Simulation summary

r2SCAN predicts that cubic KNbO3 (pressure: 4 GPa) (remark: doubtful) has a harmonic average of the effective mass of holes over crystal directions of 1.448 m_0.
rVV10 predicts that C2N2Te3 in Pnma (at 0.5 GPa) has a harmonic average of the effective mass of holes over crystal directions of 0.676 m_0.